Computed values

At the r2SCAN level, AlNiTa4 [No. 124] shows a resistivity–mean free path product along the worst axis of 28.3 ×10⁻¹⁶ Ω m².
According to r2SCAN, Sc2Ni2Zn3 [C2/m] has a resistivity–mean free path product along the worst axis of 19.6 ×10⁻¹⁶ Ω m².
According to r2SCAN, Fe2Rh [No. 123] has a resistivity–mean free path product along the worst axis of 19.6 ×10⁻¹⁶ Ω m² and a degree of transport spin polarisation of 80 %.
According to r²SCAN+rVV10, AsSb2Te [No. 166] has a resistivity–mean free path product along the worst axis of 7.23 ×10⁻¹⁶ Ω m².
According to r2SCAN, AuN4Zr6 [No. 63] has a resistivity–mean free path product along the worst axis of 30.8 ×10⁻¹⁶ Ω m².
According to r2SCAN, Fe4PdTi5 [No. 123] has a resistivity–mean free path product along the worst axis of 127 ×10⁻¹⁶ Ω m².
According to r2SCAN, Co14IrPt [No. 123] has a resistivity–mean free path product along the worst axis of 9.14 ×10⁻¹⁶ Ω m² and a degree of transport spin polarisation of 56 %.
According to r2SCAN, ScFe4Zn8 [I4/mmm] has a resistivity–mean free path product along the worst axis of 18.8 ×10⁻¹⁶ Ω m².
At the r2SCAN level, CoGa4Pt3Y2 [No. 115] shows a resistivity–mean free path product along the worst axis of 24.8 ×10⁻¹⁶ Ω m².
At the r2SCAN level, Mn4RhS8 [No. 12] shows a resistivity–mean free path product along the worst axis of 404 ×10⁻¹⁶ Ω m².
At the r2SCAN level, As4Mg3Ni7 [No. 12] shows a resistivity–mean free path product along the worst axis of 28.7 ×10⁻¹⁶ Ω m².
According to r2SCAN, CuPt5Rh4 [No. 123] has a resistivity–mean free path product along the worst axis of 10.5 ×10⁻¹⁶ Ω m² and a degree of transport spin polarisation of 3 %.